* ordered YSc₁.₅In₀.₅N₃ (space group No. 12): GGA-PBE effective mass of electrons 0.34 m_e
* SiO2 (space group P6222), +1.5% uniaxial strain along [1-100]: r2SCAN+D3(BJ) effective mass of electrons 0.52 m_e; vs experiment: SiO2 (amorphous): electron mass = 0.5 m_e (film, tunnelling effective mass, thermally grown thin oxide, Fowler-Nordheim tunnelling)
* Ti₃SiO₈ (space group No. 12), keeping the Sn₃SiO₈ lattice: GGA-PBEsol (remark: doubtful) effective mass of electrons 1.08 m_e
* Cd5Se4Te (space group I-4m2): PBEsol+D3(BJ) effective mass of electrons 0.05 m_e
* Al₆P₂As₃Sb (space group No. 8): r2SCAN+D3(BJ) effective mass of electrons 0.33 m_e
* YGaAl2N4 (space group Cm): r2SCAN+rVV10 effective mass of electrons 0.26 m_e
* InGaZnO₄ (space group No. 160), uniaxial strain ∥ [11-20]: +1%: AM05 effective mass of electrons 0.19 m_e; vs experiment: unstrained InGaZnO4 (amorphous): electron mass = 0.34 m_e
* ordered LiTa₀.₅Nb₀.₅O₃ (space group No. 146), under an applied pressure of 6 GPa: GGA-PBEsol (remark: doubtful) effective mass of electrons 1.40 m_e
* InGa₂Al₃P₆ (space group No. 8), uniaxial strain ∥ [001]: -1.6%: PBEsol+D3 effective mass of electrons 0.36 m_e
* WSSe (space group No. 8), +3% strain along the [010] axis, no transverse cell relaxation: GFN1-xTB (tight binding) (remark: doubtful) effective mass of electrons 0.64 m_e
* Si₂GeN₄ (space group No. 11), +2% strain along the [100] axis, no transverse cell relaxation: GGA-PBE effective mass of electrons 0.52 m_e
* ordered Sn₂.₂₅Si₀.₇₅O₄ (space group No. 21), +1.5% isotropic strain within the (001) plane: r²SCAN (remark: doubtful) effective mass of electrons 0.53 m_e
* ordered Ba₀.₅Ca₀.₅TiO₃ (space group No. 123), keeping the BaSrTi₂O₆ lattice: GGA-PBEsol effective mass of electrons 0.56 m_e
* Zn₂HgTe₃ (space group No. 119): GGA-PBEsol effective mass of electrons 0.04 m_e
* Ti₂Ni₂AlP (space group No. 160): r²SCAN effective mass of electrons 0.98 m_e
* ordered Zr₀.₅Ti₀.₅O₂ (space group No. 115), under an applied pressure of 4 GPa: GGA-PBE (remark: doubtful) effective mass of electrons 1.07 m_e
* ordered PbZr₀.₅Ti₀.₅O₃ (space group No. 107), -0.8% isotropic strain within the (001) plane: GGA-PBEsol (remark: doubtful) effective mass of electrons 0.82 m_e
* HfSnSiGeO₈ (space group No. 119): GGA-PBEsol effective mass of electrons 0.39 m_e
* SnSi3C4 (space group Amm2), +1.6% uniaxial strain along [100], other dimensions held: r²SCAN effective mass of electrons 0.29 m_e
* In2GaAl2Sb5 (space group Cm), -3% biaxial strain in the (001) plane: GGA-PBEsol effective mass of electrons 0.14 m_e
* Pb₃CdSe₄ (space group No. 12), -1.5% isotropic strain within the (100) plane: GGA-PBEsol effective mass of electrons 0.18 m_e
* Li₂ZnTiO₄ (space group No. 187): r²SCAN (remark: doubtful) effective mass of electrons 0.93 m_e
* ZrGeO₄ (space group No. 11): GGA-PBE effective mass of electrons 1.26 m_e
* LaAlO₃ (space group No. 140): MS2 effective mass of electrons 0.54 m_e
* Mg2Pb2Se3Te (space group P3m1): r²SCAN effective mass of electrons 0.65 m_e
* WMo2S4Se2 (space group Cm), -1.5% uniaxial strain along [010]: PBE+D3(BJ) (remark: doubtful) effective mass of electrons 0.55 m_e
* GaB₅N₆ (space group No. 189), -0.8% isotropic strain within the (11-20) plane: SCAN (remark: doubtful) effective mass of electrons 0.70 m_e
* Ti2N2O (space group Cmc21): r²SCAN effective mass of electrons 0.91 m_e
* Sb2Ge3O9, sheet, +1.5% uniaxial strain in its plane, at right angles to a shortest lattice vector: GGA-PBEsol effective mass of electrons 5.30 m_e
* ZrPtS₄ (space group No. 10), uniaxial strain ∥ [010]: -1.5%: PBE+D3(BJ) effective mass of electrons 0.42 m_e
* ordered Mg₀.₅Zn₀.₅O (space group No. 8), uniaxial strain ∥ [001]: +1.5%: r²SCAN effective mass of electrons 0.29 m_e
* GeBr₄ (space group No. 215): r2SCAN+D3(BJ) (remark: doubtful) effective mass of electrons 0.55 m_e